Calculated properties

Si0.5Ge0.5(100), with OH on each dimer's Si and H on its Ge, on alternate sides of the row, etch step (*Ge)(*GeH)(*Si)Si(OH) + HF(g) + HF(g) → (*Ge)(*GeH)SiF(OH) + *SiH + HF(g) (HF breaking the Si-Si back bond, with a second HF as the proton's relay), at the Si that starts bonded to O at 1.66, Si at 2.36, Ge at 2.40 and Ge at 2.47 Å, whose 2.36 Å bond breaks, 1.22 nm² cell
functional: transition-state theory on RPBE//r2SCAN+rVV10
remark: r2SCAN+rVV10 missed its lab check on barriers; one random arrangement of the alloy
log10 k (k in s⁻¹, reaction from the adsorbed state, 25 °C): -12.0
log10 k (k in s⁻¹, reaction from the adsorbed state, 250 °C): -1.4
log10 k (k in s⁻¹, reaction from the adsorbed state, 600 °C): 4.3

Si(100)-(2×1) with one Si–NH2 and one Si–H on every dimer (same-side NH2 ordering along the row), reaction N-H* + BCl3 → N-BCl2* + HCl (first ligand exchange), calculated in a cell of 1.18 square nanometers
functional: transition-state theory on HSE06-D3(BJ)//r2SCAN+rVV10 with a ωB97M-V cluster correction
remark: r2SCAN+rVV10 missed its lab check on barriers; the products lie above the transition state
base-10 logarithm of the forward reaction rate constant (s⁻¹) from the adsorbed complex at 100 °C: 7.3
base-10 logarithm of the forward reaction rate constant (s⁻¹) from the adsorbed complex at 200 °C: 8.4
base-10 logarithm of the forward reaction rate constant (s⁻¹) from the adsorbed complex at 300 °C: 9.1
base-10 logarithm of the forward reaction rate constant (s⁻¹) from the adsorbed complex at 400 °C: 9.6

amorphous SiO2 with 4.1 OH/nm², reaction O-H* + (O)2ZrCl2* → (O)3ZrCl* + HCl (later ligand exchange; following O-H* + ZrCl4 → O-ZrCl3* + HCl and then O-H* + O-ZrCl3* → (O)2ZrCl2* + HCl; the grafted Zr is bonded to two O and one OH of the surface), cell cross-section 1.45 nm² parallel to the surface
functional: transition-state theory on HSE06-D3(BJ)//r2SCAN+rVV10
remark: r2SCAN+rVV10 missed its lab check on barriers; one patch of a glass that a learned potential made; the products lie above the transition state
log₁₀ of the first-order rate constant for barrier crossing at 100 °C, in s⁻¹: 1.2
log₁₀ of the first-order rate constant for barrier crossing at 200 °C, in s⁻¹: 3.8
log₁₀ of the first-order rate constant for barrier crossing at 300 °C, in s⁻¹: 5.5
log₁₀ of the first-order rate constant for barrier crossing at 400 °C, in s⁻¹: 6.7